Calculated properties

We ran DFT-r2SCAN on Ti on Hf's site next to interstitial H in HfO2 (Pca21) (charge +2, C1 symmetry, local vibrational mode: the 2nd highest of 3, a bend or wag of H across its bond to O) and found that its KE(defect H)/KE(mode) is 0.92 and its fraction of the mode's kinetic energy on one O atom 0.97 Å from the defect H atom is 0.05.
When a Zn atom (bonded to 5 O; 3.68 Å from the defect) at an O vacancy with one H 2.4 Å away (charge -1; as H on metal; the missing O was bonded to 3 In and 1 Ga; the metals nearest to the vacant site are Ga at 1.4 Å, In at 1.9 Å, In at 2.1 Å, In at 2.5 Å and Ga at 3.4 Å) in InGaZnO₄ in the amorphous phase is calculated with HSE06 on r²SCAN geometries (remark: such values missed their lab check; a learned potential made the glass; it may ionize in a larger cell; metals trap two of the electrons, and in HSE06 such forms are almost never as stable as charge +1), the nuclear quadrupole coupling constant C_Q of ⁶⁷Zn is 28.4 MHz.
We ran rev-vdW-DF2 on adsorbed Rh(C₂H₄)₂(acac) on rhodium (211) carrying 4.5 Si adatoms/nm² (1.78 nm² cell, acac: acetylacetonate) and found that its max. C-C bond length (adsorbate) is 1.52 Å, its maximum Rh–O bond distance in the adsorbate is 2.31 Å and its maximum C–O bond distance in the adsorbate is 1.49 Å.
We ran r²SCAN+rVV10 on Y,Ta-codoped polar orthorhombic Hf₀.₅Zr₀.₅O₂ (Pca2₁) with 6.25% Y and 6.25% Ta on the cation sites (clamped to the polar phase's (001) plane at -2% biaxial strain, in its own lowest orientation, one quasi-random Hf14Zr14Y2Ta2O64 cell) and found that its effective number of nearest neighbors of Y is 6.7, its mean bond distance of Y to its bonded neighbours is 2.256 Å, its effective number of nearest neighbors of Hf is 6.7, its mean bond distance of Hf to its bonded neighbours is 2.131 Å, its effective number of nearest neighbors of Zr is 6.7 and its mean bond distance of Zr to its bonded neighbours is 2.144 Å.
We ran DFT-r2SCAN on an O atom (bonded to 2 In and 2 Ga; 3.90 Å from the defect) at interstitial H (charge +1; as a hydroxyl; nearest metals Ga at 2.6 Å, Ga at 2.6 Å, Ga at 2.7 Å, Ga at 3.1 Å and In at 3.3 Å) in amorphous InGaO_x (In/Ga = 1/2) (remark: such values missed their lab check; a learned potential made the glass; includes a lasting rearrangement of the glass) and found that its NQCC C_Q for ¹⁷O is 1.86 MHz and its EFG tensor asymmetry is 0.10.
When Na-for-Ta substitution in amorphous Ta₅₀N₃₂O₁₈ (mean over sites) is calculated with DFT-r2SCAN (remark: not checked against measurements; a learned potential made the glass; only 2 sites gave a value; sites were chosen for an easy hop of the host's atom), the binding energy of the solute–V_Ta pair at neighbouring sites (positive = bound) is 0.00 eV and the Ea(vacancy hop) − Ea(Ta self-hop), from barrier difference minus vacancy binding is -1.60 eV.
We ran optB88-vdW//rev-vdW-DF2 on Ir(acac)(CO)₂ on Ir(111) pre-covered with 23.0 B atoms per nm² (1.61 nm² cell, acac: acetylacetonate) (remark: the same calculation in rev-vdW-DF2 missed its lab check on clean surfaces; the layer has a lower arrangement that the search missed; the search may have missed a lower arrangement of the layer) and found that its adsorption energy (negative values indicate binding) is -2.55 eV.
When antipolar orthorhombic (Pbca) Hf0.5Zr0.5O2 with Er on 6.25% of the cation sites and compensating vacancies on 1.56% of the O sites (clamped to the polar phase's (001) plane at +2% biaxial strain, in its own lowest orientation, one quasi-random Hf15Zr15Er2O63 cell) is calculated with DFT-PBEsol (remark: not checked against measurements), the film energy relative to the polar orthorhombic phase (Pca2_1) film is -20.0 meV per formula unit.
When gaseous MnCp(CO)(NH3) (name: ammine(carbonyl)(cyclopentadienyl)manganese) is calculated with ωB97M-V//ωB97X-D3(BJ) (remark: not checked against measurements; a ground state's spin is unsure), the VIE is 5.91 eV and the adiabatic ionisation potential (AIP) is 5.26 eV.
When the removal of one surface atom as Ag(g) on initially bare Ag(111), after adsorbing 1.2 S per nm² (0.86 nm² cell) is calculated with rev-vdW-DF2//r²SCAN+rVV10 (remark: not checked against measurements; an upper bound), the energy of removal at the most favourable site found, using surface ligands where any are needed is 3.01 eV.
When the band of the rock of CH2 bonded to C and N (mixed with the rock of CH3 bonded to C; 6 modes per cell) at the reacting site after the step Si-H* + Hf(NEt2)4 → Si-Hf(NEt2)3* + HNEt2 on Si(100)-(2×1) with the dangling bond of each dimer atom saturated by H (1.2 nm² cell) is calculated with rev-vdW-DF2 (remark: not checked against measurements; the product may have lower forms), the surface-normal component of the infrared intensity per cell is 1.6 km/mol.
When Mn on Ga's site next to S on N's site in wurtzite GaN (P63mc) (charge +1, spin 2, about Cs symmetry, nucleus: Ga with 4 N at 1.94 to 1.98 Å, 3.13 Å from the atom with the most spin, mean of 2 alike) is calculated with DFT-HSE06 (remark: the isotropic part lacks core polarization), the Fermi contact term for ⁶⁹Ga is 10.7 MHz and the axial hyperfine coupling constant b of ⁶⁹Ga (with A∥ = a + 2b) is 0.62 MHz.
When a Si atom (in a molecule with no bond to the surface; bonded to 3 O and C) of intact adsorbed SiPh(OMe)3 on SiO₂(101) (α-cristobalite, OSiMe3: 2.4 nm⁻², OH: 2.4 nm⁻²) (coverage 0.61 per nm²) is calculated with HSE06 ΔSCF on r²SCAN+rVV10 geometries (remark: not checked against measurements; one of several forms of this termination), the core-level Si 2p3/2 binding-energy shift relative to Si bonded to 3 O and C in gaseous SiPh(OMe)3 is -0.14 eV.
When the aqueous cleavage of the Si-H bond of Si(SiH3)2(OH)-H (a cluster model of silicon) by OH⁻ (3 further explicit waters, etchant at 1 mol/L, an alternative to the lowest path found, associative path) is calculated with LC-ωPBE-D3(BJ)/SMD//B3LYP-D4 (remark: this method missed its lab check; rough, as a constrained structure stands in for a saddle), the effective activation Gibbs energy at 25 °C (maximum rise above the lowest preceding minimum, reactants included) is 54.7 kJ mol⁻¹.
When an In atom (bonded to 5 O; 3.78 Å from the defect) at interstitial H (charge -1; as H on metal; nearest metals Ga at 1.6 Å, In at 2.0 Å, In at 3.1 Å, In at 3.3 Å and In at 3.4 Å) in a-InGaZnO (In:Ga:Zn = 4:1:1) is calculated with DFT-r2SCAN (remark: not checked against measurements; a learned potential made the glass; usually not the lowest form at this charge; includes a lasting rearrangement of the glass; without the cell's charged background, about 0.2 eV higher per unit of positive charge; with the core hole its sign may differ), the initial-state In 1s core-level binding energy shift relative to the In average in the defect-free film is 0.05 eV and the ΔEB(In 1s, initial state) with respect to the same site in the defect-free cell is -0.03 eV.
We ran DFT-HSE06 on Ge on Si's site near the interface of HfO2/SiO2 on Si(001) (2.5 Å into the amorphous SiO2 from interface 2, the first interface of SiO2 with HfO2, at a site bonded to 4 O) (remark: one site in one model; shallow levels aren't counted) and found that its q for all EF within the Si band gap is 0.00 e.
We ran DFT-r2SCAN on an O atom (bonded to 2 In and 2 Zn; 3.38 Å from the defect) at an O vacancy (charge +2; the missing O was bonded to 4 Zn; nearest metals Zn at 2.0 Å, Zn at 2.1 Å, Zn at 2.3 Å, Zn at 2.5 Å and Zn at 3.5 Å) in amorphous InZnO_x (In/Zn = 1/2) (remark: such values missed their lab check; a learned potential made the glass; includes a lasting rearrangement of the glass) and found that its NQCC C_Q for ¹⁷O is -1.97 MHz and its EFG tensor asymmetry is 0.56.
When a bilayer of H-MoSeTe (Te-Mo-Se from the bottom) on H-MoSeTe (Se-Mo-Te from the bottom) in AbA AcA stacking (sites lettered from the bottom, anions in capitals) is calculated with optB86b-vdW (remark: not checked against measurements; sensitive to the choice of valence shells), the energy measured from that of the AbA BaB registry is 90.18 meV per unit cell and the vertical separation between the closest atomic planes of neighboring layers is 4.144 Å.
When the reaction Si-H + H2S → Si-SH + H2 of one molecule with one Si-H bond in hydrogenated amorphous silicon carbide (SiC:H) with 42% H (modelled as Si40C44H60) (at one 1.48 Å bond picked as typical, with the attacked Si bonded to 1 H, 1 C and 2 Si, and the leaving H to 1 Si, in the product) is calculated with r²SCAN+rVV10 (remark: the glass is a bond-switching model), the Si–S distance (attacked atom to the molecule's S) is 2.17 Å.
We ran r²SCAN+rVV10//rev-vdW-DF2 on AlCl₂F adsorbed on the Al-terminated Ni₂Al₃(101̄1) surface (remark: the same calculation in rev-vdW-DF2 missed its lab check) and found that its adsorption energy (negative values indicate binding) is -2.75 eV and its E_form using solid Al and HCl, HF and H₂ gases as references is -6.10 eV.
When the reaction AsH3(g) + CH3* → AsH2* + CH4(g) (exchange with a surface group; the molecule's H atom bonds to the surface group's C atom, and the rest of the molecule stays on the surface) at a surface Ga atom on otherwise bare GaSb(110) (a neighbouring Sb bears H, 1.58 nm² cell) is calculated with ωB97M-V//r²SCAN+rVV10 (remark: not checked against measurements), the adsorption energy of the reactant before it reacts (negative values mean binding) is -0.73 eV, the E_rxn (separated products vs. separated reactants) is -0.90 eV, the reaction energy excluding product desorption (separated reactants to adsorbed products) is -1.16 eV and the product desorption energy is 0.26 eV.
When the reaction Si2H6* → SiH3SiH2* + H* on Co/Si-terminated CoSi(100) precovered with 1.9 (Cp) per nm² (1.56 nm² cell) is calculated with rev-vdW-DF2, the transition-state Si–H bond length for the bond being broken is 2.53 Å, the magnitude of the TS imaginary frequency with the slab atoms held fixed is 412 cm^-1, the net atomic Bader charges summed over the adsorbate in the transition state is -0.19 e and the zero-point energy correction to the forward activation energy is -0.05 eV.
We ran DFT-r2SCAN on an In atom (neighbours O at 2.08, 2.16, 2.17, 2.17, 2.32 and 2.32 Å; nearest metal Ga at 3.02 Å; 3.78 Å from the defect) at interstitial H (charge +1; as a hydroxyl; nearest metals In at 2.4 Å, Ga at 2.4 Å, Ga at 2.5 Å, In at 2.6 Å and In at 3.8 Å) in amorphous In-Ga oxide (In:Ga = 1:1) (remark: such values missed their lab check, which had only other elements; a learned potential made the glass) and found that its ¹¹⁵In NQCC (C_Q) is -173 MHz and its EFG tensor asymmetry is 0.32.
When interstitial Cr in BN (F-43m) (neutral, 1e20 defects/cm³, 300 K, relaxation-time approximation) is calculated with r²SCAN + T-matrix and Boltzmann transport (remark: this method missed its lab check; may not be converged in the phonon mesh; rough, as an atom is too loosely held to be harmonic), the phonon frequency at 50% cumulative lattice thermal conductivity is 13 THz and the phonon mean-free-path threshold below which 50% of heat conduction occurs is 33 nm.